Computed values

Calculations on ilmenite-type ZnMnO3 with r²SCAN yield a ρ of 5.74 g cm⁻³, a decomposition energy (negative if stable) of 9 meV per atom and an energy of cohesion of 4.51 eV per atom.